According to rMS-RPBEl, orthorhombic Cs2GeF2Br2Cl2 in Fmmm (remark: doubtful: it includes the strain energy of another functional's geometry) has an energy of mixing from Cs2GeF2Cl4 and Cs2GeF2Br4 in the I4/mmm structure of 2.256 meV/atom.

At the PBEsol level, Cs2GeF2Br3Cl in Fmm2 (remark: doubtful: the cell and its end members may not have kept one structure) shows an energy of mixing from Cs2GeF2Cl4 and Cs2GeF2Br4 in the I4/mmm structure of 2.054 meV/atom.